At the DFT (r2SCAN) level, monoclinic CCo$_2$Ge$_2$LaY [Cm] shows a stiffness coefficient c$_{11}$ of 204 GPa, a stiffness coefficient c$_{12}$ of 43.4 GPa, a stiffness coefficient c$_{13}$ of 45.5 GPa, a stiffness coefficient c$_{22}$ of 205 GPa, a stiffness coefficient c$_{23}$ of 88.7 GPa and a stiffness coefficient c$_{33}$ of 152 GPa.
At the DFT (r2SCAN) level, triclinic Na$_4$GeO$_4$ (sodium orthogermanate) [P-1] shows a stiffness coefficient c$_{45}$ of 2.4 GPa, a stiffness coefficient c$_{46}$ of 0.2 GPa and a stiffness coefficient c$_{56}$ of 0.9 GPa.
According to DFT (r2SCAN), monoclinic AgAlCa$_2$ [P2$_1$/m] has a stiffness coefficient c$_{46}$ of 5.3 GPa.
According to r2SCAN+rVV10, monoclinic As$_2$S$_2$Se [P2$_1$/c] has a stiffness coefficient c$_{11}$ of 21.5 GPa, a stiffness coefficient c$_{12}$ of 9.4 GPa, a stiffness coefficient c$_{13}$ of 18.4 GPa, a stiffness coefficient c$_{22}$ of 38.8 GPa, a stiffness coefficient c$_{23}$ of 15.0 GPa and a stiffness coefficient c$_{33}$ of 65.0 GPa.
At the DFT (r2SCAN) level, monoclinic NbW$_4$ [C2/m] shows a stiffness coefficient c$_{44}$ of 141 GPa, a stiffness coefficient c$_{55}$ of 148 GPa, a stiffness coefficient c$_{66}$ of 137 GPa, a stiffness coefficient c$_{15}$ of 10.7 GPa, a stiffness coefficient c$_{25}$ of -19.6 GPa and a stiffness coefficient c$_{35}$ of 7.2 GPa.
At the DFT (r2SCAN) level, orthorhombic GaRh$_3$V$_{12}$ [Pmmm] shows a stiffness coefficient c$_{44}$ of 90.0 GPa, a stiffness coefficient c$_{55}$ of 90.4 GPa and a stiffness coefficient c$_{66}$ of 86.3 GPa.
At the DFT (r2SCAN) level, YAg4Si2 [Cmmm] shows a stiffness coefficient c$_{11}$ of 152 GPa, a stiffness coefficient c$_{12}$ of 85.8 GPa, a stiffness coefficient c$_{13}$ of 73.8 GPa, a stiffness coefficient c$_{22}$ of 142 GPa, a stiffness coefficient c$_{23}$ of 87.9 GPa and a stiffness coefficient c$_{33}$ of 151 GPa.
According to DFT (r2SCAN), tetragonal Al$_2$GaMg [P4/mmm] has a stiffness coefficient c$_{11}$ of 120 GPa, a stiffness coefficient c$_{12}$ of 49.7 GPa, a stiffness coefficient c$_{13}$ of 43.6 GPa, a stiffness coefficient c$_{33}$ of 101 GPa, a stiffness coefficient c$_{44}$ of 33.6 GPa and a stiffness coefficient c$_{66}$ of 35.8 GPa.
At the DFT (r2SCAN) level, hexagonal B$_2$CaCuPt$_6$ [P6/mmm] (remark: elastically unstable) shows a stiffness coefficient c$_{11}$ of 307 GPa, a stiffness coefficient c$_{12}$ of 147 GPa, a stiffness coefficient c$_{13}$ of 108 GPa, a stiffness coefficient c$_{33}$ of 432 GPa and a stiffness coefficient c$_{44}$ of -13.1 GPa.
According to DFT (r2SCAN), orthorhombic PtSc$_6$Zn$_5$ [Cmmm] has a stiffness coefficient c$_{11}$ of 172 GPa, a stiffness coefficient c$_{12}$ of 27.9 GPa, a stiffness coefficient c$_{13}$ of 71.9 GPa, a stiffness coefficient c$_{22}$ of 175 GPa, a stiffness coefficient c$_{23}$ of 69.8 GPa and a stiffness coefficient c$_{33}$ of 134 GPa.
At the r2SCAN+U level, monoclinic Mn$_2$O$_7$Si$_2$ [C2/m] (remark: elastically unstable) shows a stiffness coefficient c$_{46}$ of 54.5 GPa.
At the r2SCAN+rVV10 level, PdPtBi4 [P21/c] shows a stiffness coefficient c$_{46}$ of -0.9 GPa.